Calculated properties

Rh$_6$CoNiAl$_8$ (I4/mmm) was studied in r2SCAN+rVV10, where its density of states within about 0.4 eV of the Fermi energy equals 0.353 states/eV per atom.

Within GLLB-SC, ordered PbCd$_2$Se$_{1.5}$Te$_{1.5}$ (Cm) is found to have a calculated min. direct gap of 1.773 eV.

AsRhF6 (R-3) was studied in DFT-HSE06, where its crystallographic density D$_x$ equals 4.307 g cm⁻³, its mean distance to the closest neighbouring atom equals 1.987 Å, its cell length a equals 5.299 Å, its c-axis length equals 13.88 Å and its average nearest-neighbor distance at the 6-coordinate As site equals 2.027 Å.

Within DFT-r2SCAN, Tl$_2$AgSb (Amm2) is found to have a cell length a of 4.770 Å, a unit-cell parameter b of 5.941 Å, a c-axis length of 8.245 Å, a crystallographic density D$_x$ of 9.074 g cm⁻³, a mean distance to the closest neighbouring atom of 2.892 Å and a d$_{min}$(Sb–first shell) of 2.755 Å.

Na$_2$AgAuTe$_2$ (Amm2) was studied in DFT-PBEsol, where its E$_{form}$ equals -0.48 eV atom⁻¹.

AgAlP$_2$SeS$_5$ (P1) was studied in DFT (LDA) (remark: doubtful: it includes the strain energy of another functional's geometry), where its E$_{form}$ equals -0.51 eV atom⁻¹.

InAl$_5$SbAs$_5$ (Pmm2) was studied in SevenNet-l3i5+D3(BJ) (machine-learned potential) (remark: without LO-TO splitting), where its highest Γ-point phonon frequency equals 363 cm^-1.

Within HSE06+D3(BJ), C9H5N (P-1) (-0.75% biaxial strain in the (001) plane) (remark: doubtful) is found to have a conduction-band effective mass of 1.26 m₀.

Within r2SCAN+D3(BJ), SiO2 (P-3m1) is found to have an isotropic shear modulus μ (Hill approximation) of 65.57 GPa, a VRH Young's modulus of 161.4 GPa, a single-crystal elastic constant C11 of 552.2 GPa, a single-crystal elastic constant C12 of 123.0 GPa and a single-crystal elastic constant C13 of 7.60 GPa. When SiO2 (amorphous, fused quartz) is measured, the shear modulus is 31 GPa (293 K). When SiO2 (amorphous, vitreous silica) is measured, the Young's modulus is 72 GPa.

Sc$_3$TiSn$_2$N$_2$ (P3m1) (+0.8% (0001) biaxial strain) was studied in DFT-r2SCAN, where its cell length a equals 3.272 Å, its c-axis length equals 14.17 Å, its crystallographic density D$_x$ equals 5.664 g cm⁻³, its mean distance to the closest neighbouring atom equals 2.409 Å, its d$_{min}$(N–first shell) equals 2.166 Å and its longest N–neighbour distance in the first coordination sphere equals 2.235 Å.

ordered KLiSe$_{0.5}$Te$_{0.5}$ (P4mm) was studied in DFT-HSE06, where its mean atomic volume equals 27.2 Å³/atom.

Within DFT-PBEsol, HfNiSi$_3$ (Cmmm) (remark: without LO-TO splitting) is found to have a highest Γ-point phonon frequency of 526 cm^-1.

Within rSCAN, ordered Mg$_{0.25}$Cd$_{0.75}$Te (Pm$\bar{3}$m) is found to have an E$_{form}$ of -0.52 eV atom⁻¹.

ordered In$_{0.8}$Ga$_{0.2}$N (I$\bar{4}$) (-1.2% (001) biaxial strain) was studied in DFT-r2SCAN, where its energy difference ΔE with respect to the unstrained lattice equals 2.176 meV/atom and its average in-plane stress (σ$_{xx}$ + σ$_{yy}$)/2 (tensile > 0) equals -2.011 GPa.

Pd3Se2 (R32) was studied in rev-vdW-DF2, where its E$_{form}$ equals -0.21 eV atom⁻¹.

Within HSE12s, Ti$_8$Fe$_6$IrPt (I4/mmm) (-3% biaxial strain in (110), no Poisson relaxation) is found to have a density of states within about 0.4 eV of the Fermi energy of 0.364 states/eV per atom.

LaPd$_3$Ge (Imma) was studied in DFT-PBEsol, where its density of states within about 0.2 eV of the Fermi energy equals 0.535 states/eV per atom, its isotropic shear modulus μ (Hill approximation) equals 29.11 GPa, its VRH Young's modulus equals 79.47 GPa, its isotropic Poisson ratio (VRH) equals 0.365, its longitudinal wave speed c$_L$ in a polycrystal equals 3.888 km/s and its S-wave velocity of the polycrystalline material equals 1.792 km/s.

RbKLiP (P6$_3$mc) was studied in DFT-PBEsol, where its calculated min. direct gap equals 0.285 eV.

GaAl3P3As (P3m1) was studied in r2SCAN+D3(BJ), where its E$_{form}$ equals -0.63 eV atom⁻¹.

CuFeO2 (P63/mmc) (spins up-down-up-down) was studied in PBEsol+SOC, where its maximum spin magnetic moment on a single atom equals 1.034 μ_B, its maximum absolute site-resolved orbital moment m$_{orb}$ equals 0.108 μ_B and its energy relative to the FM-initialized state equals 5.777 meV per Fe atom. As measured, CuFeO2 (delafosite, R-3m) has an ordered moment of 4.4 μB (for Fe).

Within CHGNet 0.3.0 (machine-learned potential), Lu$_2$IrCo (P4/mmm) (10 GPa) is found to have a mean atomic volume of 16.8 Å³/atom.

ZrFe$_2$Sn (Fm$\bar{3}$m) was studied in DFT-PBEsol, where its longitudinal wave speed c$_L$ in a polycrystal equals 6.042 km/s, its S-wave velocity of the polycrystalline material equals 3.427 km/s and its Debye temperature (elastic) equals 464.0 K.

Within r2SCAN+rVV10, GeS (Amm2) is found to have a R at 589 nm of 42.20 %, a refractive index at 589 nm of 4.413, an optical constant k at λ = 589 nm of 1.113, a refractive index at 193 nm of 1.669 and an optical constant k at λ = 193 nm of 2.267. Experimentally, GeS (Pnma) has a refractive index of 3.267 (at 589 nm).

Zr$_4$PtGa (I422) was studied in PET-OMAD-S (machine-learned potential), where its lowest ω$_{opt}$(Γ) (< 0 if imaginary) equals 80.78 cm^-1.

Within DFT-r2SCAN, CdH$_{12}$TeO$_9$ (R3) (3 GPa) is found to have a mean atomic volume of 8.8 Å³/atom.

Ti$_4$PtGa (I422) (+2.4% biaxial strain in (110), no Poisson relaxation) was studied in MGGAC, where its density of states within about 0.2 eV of the Fermi energy equals 1.301 states/eV per atom.

AlSiO$_3$ (P$\bar{3}$1m) (uniaxial [1$\bar{1}$00] strain of -2%) was studied in HSE06+BSE (remark: doubtful: the reference from which the result counts may be unsound), where its E$_b$ (lowest direct exciton) equals 1.407 eV.

Within DFT (LDA), Sc$_3$Ir$_2$Ag$_3$ (P$\bar{6}$2m) is found to have a density of states within about 0.2 eV of the Fermi energy of 0.467 states/eV per atom.

Within HISS, Cr$_5$B$_3$ (I4/mcm) (+1.5% (001) biaxial strain) is found to have a calculated bandgap energy of 0.00 eV. When unstrained Cr5B3 (I4/mcm) is measured, the band gap is 0 eV (metallic, no gap).

TiNi2Si6 (P-3m1) was studied in OFR2, where its mean atomic volume equals 14.0 Å³/atom.

Sr$_4$PBiS (I4mm) (1 GPa) was studied in optB86b-vdW, where its calculated bandgap energy equals 0.54 eV.

Within DFT-PBEsol, C15 ZrCo$_2$ is found to have a bulk elastic modulus of 207 GPa. In the lab, ZrCo2 (Fd-3m) shows a bulk modulus of 153 GPa.